Computed values

Q: What does HISS + one-dimensional multiphonon theory with HSE06 coupling give for N_O in baddeleyite (zirconia) (O site with Zr coordination number 3 and average bond distance 2.09 Å, supercell moment 0 μB for charge +3, 1 μB for charge +2, metastable atomic arrangement for charge +2) (remark: one charge is never the lowest (negative U); the spin is unsure; a lower electronic state was found; the carrier changes its orbital on the way; one vibration describes it poorly; from an extrapolated curve; near or past the s-wave limit, so it only shows fast capture; such values missed their lab check badly, and real capture can be far faster)?
A: The σ_n(T = 300 K) for direct multiphonon capture of an electron at a defect of charge +3 is 1.4e-13 cm².

Task: estimate the HSE06 + one-dimensional multiphonon theory result for Sb_N in aluminum nitride (net spin moment: 0 μB for charge +4, 1 μB for charge +3, metastable defect configuration for charge +3) (remark: one charge is never the lowest (negative U); the spin is unsure; a lower electronic state was found; an unsure charge correction; the repulsion is overstated; depends on where the coupling is taken; such values missed their lab check badly, and real capture can be far faster).
Answer: direct nonradiative multiphonon hole capture cross section at T = 300 K, initial charge state +3 1e-22 cm², direct nonradiative multiphonon hole capture cross section at T = 450 K, initial charge state +3 1.5e-21 cm², nonradiative hole capture coefficient at 300 K, direct multiphonon emission, for a centre initially in charge state +3 9.3e-16 cm³/s and E_a of the hole-capture cross-section σ_p(T) around 300 K (initial charge state q = +3) 0.19 eV

Task: estimate the DD-r²SCAN + one-dimensional multiphonon theory with HSE06 coupling result for P on N's site next to interstitial H in wurtzite GaN (space group P63mc) (net spin 1 μB at charge 0 and 0 μB at charge -1, in a metastable form at charge -1) (remark: one charge is never the lowest (negative U); such values missed their lab check badly, and real capture can be far faster).
Answer: σ_n(T = 300 K) for direct multiphonon capture of an electron at a defect of charge 0 1.1e-14 cm²

Task: estimate the HSE06 + one-dimensional multiphonon theory result for Pt_Al in sapphire (alumina) (net magnetization 0 μB (q = +1), 1 μB (q = 0)) (remark: from an extrapolated curve; other routes probably dominate; such values missed their lab check badly, and real capture can be far faster).
Answer: σ_n(T = 300 K) for direct multiphonon capture of an electron at a defect of charge +1 1.5e-19 cm², σ_n(T = 150 K) for direct multiphonon capture of an electron at a defect of charge +1 1.3e-19 cm², σ_n(T = 450 K) for direct multiphonon capture of an electron at a defect of charge +1 4.2e-19 cm², direct multiphonon electron capture coefficient at 300 K for the defect in charge state +1 2.9e-12 cm³/s and thermal activation energy of σ_n near 300 K, electron capture at q = +1 0.04 eV

Q: What does HISS + one-dimensional multiphonon theory with HSE06 coupling give for Nb on Hf's site next to interstitial H in monoclinic HfO2 (space group P21/c) (net spin 0 μB at charge +2 and 1 μB at charge +1, in a metastable form at charge +1) (remark: the pair isn't bound at some charges; other routes probably dominate; such values missed their lab check badly, and real capture can be far faster)?
A: The σ_n(T = 300 K) for direct multiphonon capture of an electron at a defect of charge +2 is 3.3e-19 cm².

Task: estimate the r²SCAN + one-dimensional multiphonon theory with HSE06 coupling result for a nearest-neighbor Mg_In–V_In pair in c-indium oxide (In sites with 6 O ligands, mean bond length 2.18 Å, and 6 O ligands, mean bond length 2.19 Å, net spin moment 3 μB when the charge is +1 and 2 μB when it is 0) (remark: the same atoms are lower as another defect; the host also self-traps holes; such values missed their lab check badly, and real capture can be far faster).
Answer: direct nonradiative multiphonon hole capture cross section at T = 300 K, initial charge state 0 1.5e-15 cm²

Q: What does r²SCAN + one-dimensional multiphonon theory with HSE06 coupling give for Zn on Si's site in 3C-SiC (space group F-43m) (net spin 1 μB at charge -1 and 0 μB at charge -2) (remark: such values missed their lab check badly, and real capture can be far faster)?
A: The σ_n(T = 300 K) for direct multiphonon capture of an electron at a defect of charge -1 is 9.5e-19 cm².

Task: estimate the HSE06 + one-dimensional multiphonon theory result for a nearest-neighbor Zn_Ga–V_Ga pair in IGZO (space group P2/m) (ordered cations, spin moment of 2 μB in the 0 charge state and 1 μB in the -1 charge state) (remark: the carrier changes its orbital on the way; one vibration describes it poorly; such values missed their lab check badly, and real capture can be far faster).
Answer: σ_n(T = 300 K) for direct multiphonon capture of an electron at a defect of charge 0 1.3e-16 cm², σ_n(T = 150 K) for direct multiphonon capture of an electron at a defect of charge 0 1.3e-16 cm², σ_n(T = 450 K) for direct multiphonon capture of an electron at a defect of charge 0 1.1e-16 cm², direct multiphonon electron capture coefficient at 300 K for the defect in charge state 0 3e-09 cm³/s and thermal activation energy of σ_n near 300 K, electron capture at q = 0 0.00 eV

Q: What does DD-r²SCAN + one-dimensional multiphonon theory with HSE06 coupling give for a nearest-neighbor As_Si–Si_i pair in silicon (net magnetization 0 μB (q = +1), 1 μB (q = 0)) (remark: it has rearranged away from the named sites; one vibration describes it poorly; such values missed their lab check badly, and real capture can be far faster)?
A: The direct nonradiative multiphonon hole capture cross section at T = 300 K, initial charge state 0 is 3.3e-15 cm².

Q: What does HSE06 + one-dimensional multiphonon theory give for Ag on Hf's site in HfZrO4 (space group Pc) (net spin 0 μB at charge -1 and 1 μB at charge -2) (remark: the host also self-traps holes; other routes probably dominate; depends on where the coupling is taken; such values missed their lab check badly, and real capture can be far faster)?
A: The direct nonradiative multiphonon hole capture cross section at T = 300 K, initial charge state -2 is 4e-17 cm², the direct nonradiative multiphonon hole capture cross section at T = 150 K, initial charge state -2 is 4.2e-17 cm², the direct nonradiative multiphonon hole capture cross section at T = 450 K, initial charge state -2 is 5.4e-17 cm², the nonradiative hole capture coefficient at 300 K, direct multiphonon emission, for a centre initially in charge state -2 is 3e-10 cm³/s and the E_a of the hole-capture cross-section σ_p(T) around 300 K (initial charge state q = -2) is 0.01 eV.